First-principles data

crystal  space group  system  functional  remark  result
SrPt2SnSb  P21/m  -  r²SCAN  -  imaginary part of the interband dielectric function at 3 eV 7.8; imaginary part of the interband dielectric function at 5 eV 7.2
CaMnFeSi<sub>2</sub>  I-4m2  -  r²SCAN  -  largest local spin moment inside an integration sphere 3.03 μ_B
ScZr<sub>2</sub>Ni<sub>2</sub>  C2/m  -  r²SCAN  -  elastic stiffness C44 43.7 GPa; elastic stiffness C55 33.7 GPa; elastic stiffness C66 18.3 GPa; elastic stiffness C15 19.1 GPa; elastic stiffness C25 -1.8 GPa; elastic stiffness C35 -5.2 GPa
AgMgNiF<sub>6</sub>  C2/c  -  HSE  -  calculated band gap 2.04 eV
RbKCuCl<sub>4</sub>  P2<sub>1</sub>/m  -  r²SCAN+U+rVV10  -  Rb 4p orbital occupancy per atom 6.0; Rb 4p-band center vs. VBM (occupied states) -8.74 eV; K 3p orbital occupancy per atom 6.0; K 3p-band center vs. VBM (occupied states) -11.51 eV; Cu 3d orbital occupancy per atom 9.3; Cu 3d-band center vs. VBM (occupied states) -3.30 eV
C<sub>6</sub>H<sub>7</sub>CdI<sub>2</sub>NO  P-1  -  r²SCAN + SOC  -  r2SCAN-calculated gap including spin-orbit effects 2.80 eV
USb  R-3m  -  r²SCAN+rVV10  -  imaginary part of the interband dielectric function at 0.5 eV 23; imaginary part of the interband dielectric function at 0.75 eV 18; imaginary part of the interband dielectric function at 1 eV 14; imaginary part of the interband dielectric function at 1.25 eV 12; imaginary part of the interband dielectric function at 1.5 eV 11; imaginary part of the interband dielectric function at 2 eV 10
Pt<sub>5</sub>CuSi  P4/mmm  -  r²SCAN  -  elastic stiffness C11 313 GPa; elastic stiffness C12 214 GPa; elastic stiffness C13 184 GPa; elastic stiffness C33 293 GPa; elastic stiffness C44 79.0 GPa; elastic stiffness C66 124 GPa
Ba2SnGe  P21/m  -  r²SCAN  -  closest Sn–Ge contact distance 2.82 Å; closest Ba–Ge contact distance 3.51 Å
Na2HgAuBr6  P1  -  r²SCAN+rVV10  -  closest Hg–Br contact distance 2.51 Å; closest Au–Br contact distance 2.57 Å; closest Na–Br contact distance 2.87 Å
HfVCo<sub>4</sub>  F-43m  -  r²SCAN  -  hafnium electric field gradient (V<sub>zz</sub>) 0.00 ×10²¹ V/m²; vanadium electric field gradient (V<sub>zz</sub>) 0.00 ×10²¹ V/m²; cobalt electric field gradient (V<sub>zz</sub>) -3.21 ×10²¹ V/m²; η<sub>Q</sub>(Co) 0.00; Co quadrupolar coupling constant C<sub>Q</sub> (absolute value) 32.6 MHz; highest Co NQR frequency 6.98 MHz
TlAgTcCl<sub>6</sub>  P-31c  -  r²SCAN+rVV10 shifted to the HSE06 gap  -  calculated offset of the absorption onset above the band gap 0.09 eV; E<sub>onset</sub> (direct absorption, α = 10/μm) 2.46 eV; α<sub>dir</sub>(589 nm) 0.00 per μm; ideal PCE at 0.5 μm absorber thickness (direct transitions only) 14.6 %
Mg8In2Ga  Immm  -  r²SCAN  -  ε′(633 nm) -28; dielectric loss factor ε″ at 633 nm wavelength 40
Nd<sub>4</sub>MgIr  F-43m  -  r²SCAN  -  optical reflectivity R at 450 nm 54 %; optical reflectivity R at 550 nm 59 %; optical reflectivity R at 633 nm 57 %; optical reflectivity R at 650 nm 58 %
SrPtSi<sub>3</sub>  I4mm  -  r²SCAN  -  Sr 4d partial density of states at the Fermi level per eV per Sr atom 0.17; Pt 5d partial density of states at the Fermi level per eV per Pt atom 0.19; Si 3p partial density of states at the Fermi level per eV per Si atom 0.28
FeOTe  Pmma  -  r²SCAN+rVV10  metallic, and in good metals electrons carry most of the heat  B/G ratio 2.03; longitudinal sound velocity 5.02 km s⁻¹; shear-wave speed c<sub>s</sub> 2.74 km s⁻¹; average sound velocity 3.06 km s⁻¹; Debye temperature 356 K; minimum lattice thermal conductivity 0.89 W/m·K
Y<sub>4</sub>P<sub>2</sub>SeS  P2/m  -  r²SCAN  -  spectral position of the reflectivity minimum 630 nm; reflectance at the dip minimum 5 %
Rb<sub>2</sub>MoOCl<sub>5</sub>  I4mm  -  HSE  -  calculated minimum vertical gap between the valence and conduction bands 3.02 eV
La<sub>2</sub>FeCuC  P4/mmm  -  r²SCAN  -  optical reflectivity R at 450 nm 48 %; optical reflectivity R at 550 nm 49 %; optical reflectivity R at 633 nm 49 %; optical reflectivity R at 650 nm 50 %
CaCuCl3  C2/c  -  r²SCAN+rVV10  -  average Bader charge of Ca 1.59 e; average Bader charge of Cu 0.61 e; average Bader charge of Cl -0.74 e
Sr<sub>6</sub>GaN<sub>5</sub>  P6<sub>3</sub>/mcm  -  r²SCAN  -  splitting of the top two valence bands 0.00 eV
Be<sub>3</sub>Mn<sub>4</sub>Ge<sub>3</sub>O<sub>12</sub>S  P-43n  -  r²SCAN+U  -  oxygen electric field gradient (V<sub>zz</sub>) 8.29 ×10²¹ V/m²; η<sub>Q</sub>(O) 0.69; O quadrupolar coupling constant C<sub>Q</sub> (absolute value) 5.13 MHz; highest O NQR frequency 1.43 MHz; sulfur electric field gradient (V<sub>zz</sub>) 0.115 ×10²¹ V/m²; η<sub>Q</sub>(S) 0.01
KLiSb<sub>2</sub>Cl<sub>8</sub>  P-1  121Sb Mössbauer resonance  r²SCAN+rVV10  -  δ(Sb) relative to InSb -7.50 mm/s; eQV_zz(Sb) 6.84 mm/s; antimony electric field gradient (V<sub>zz</sub>) -15.6 ×10²¹ V/m²; η<sub>Q</sub>(Sb) 0.63
YNi<sub>3</sub>ZnAl  P2/m  -  r²SCAN  -  avg. Bader vol. (Y) 14.9 Å^3; avg. Bader vol. (Ni) 16.1 Å^3; avg. Bader vol. (Zn) 15.7 Å^3; avg. Bader vol. (Al) 8.3 Å^3